Calculated properties

| Crystal | Symmetry | Method | Remark | Alloy formation enthalpy from the Cm parent compounds WMoGe2Si2 and NbMoGe2Si2 [meV atom⁻¹] |
|---|---|---|---|---|
| NbWMo2Ge4Si4 | P1, triclinic | revTPSS | doubtful: it includes the strain energy of another functional's geometry | 0.246 |